DFT results

r2SCAN+D3(BJ) predicts that GeGaBiSe [No. 156] has a bulk modulus B of 32 GPa.